Computed values

MACE-MPA-0 (machine-learned potential) run on ordered Hf₀.₅Zr₀.₅Ga(100) surface (space group I-4m2), film 9.6 angstroms in thickness finished: E_surf = 1.83 J/m^2
r2SCAN+SOC run on SrPdRuGe2 (space group I-4m2), (100) surface, 4.2 Å film (remark: doubtful: it includes the strain energy of another functional's geometry) finished: E_surf = 1.33 J/m^2
LDA run on Mo₂Sc₂C₃(001) surface (space group C2/m), film 5.2 angstroms in thickness (remark: doubtful: it includes the strain energy of another functional's geometry) finished: E_surf = 2.48 J/m^2
r2SCAN+D3(BJ)-ATM run on SnZrSr₂O₆(010) surface (space group P2₁/c), film 11.5 angstroms in thickness finished: E_surf = 1.57 J/m^2
MS-B86bl run on Ti3AlO (space group Cmcm), (110) surface, 5.8 Å film (remark: doubtful: it includes the strain energy of another functional's geometry) finished: E_surf = 2.04 J/m^2
r2SCAN+SOC run on Ru₃NbGe₂(101) surface (space group P4/mmm), film 11.4 angstroms in thickness finished: E_surf = 2.01 J/m^2
r2SCAN+rVV10 run on Al₂Zn₃Cu₄(10-10) surface (space group P-3m1), film 7.2 angstroms in thickness (remark: doubtful: it includes the strain energy of another functional's geometry) finished: E_surf = 1.43 J/m^2
optB86b-vdW run on ordered GeSe₀.₂₅Te₀.₇₅(110) surface (space group P2/c), film 10.4 angstroms in thickness (remark: doubtful: it includes the strain energy of another functional's geometry) finished: E_surf = 0.40 J/m^2
HSE run on double perovskite WCaBa₂O₆(110) surface (space group Fm-3m), film 11.8 angstroms in thickness finished: E_surf = 0.96 J/m^2
r²SCAN run on In₂TaTi(110) surface (space group P4/mmm), film 8.3 angstroms in thickness finished: E_surf = 1.37 J/m^2
GGA-PBEsol run on Ga₂Zn₂SrBa₂(11-20) surface (space group R-3m), film 11.2 angstroms in thickness finished: E_surf = 0.66 J/m^2
GGA-PBEsol run on PdIr₂Fe(11-20) surface (space group R-3m), film 6.7 angstroms in thickness finished: E_surf = 2.80 J/m^2